DFT results

RPBE run on atomic F adsorbed on W(110), with half a layer of O in threefold hollows (2×1), 0.88/nm² coverage finished: d_min(F_ads-W_surf) = 2.11 Å